Simulation summary

r2SCAN+U predicts that lithium metavanadate (C2/c, No. 15) has a V/N of 12.9 Å³ per atom.